First-principles data

r2SCAN+rVV10 gives Rb$_{2}$PaAt$_{6}$ (#225) an electron effective mass m* of 6.80 m_0.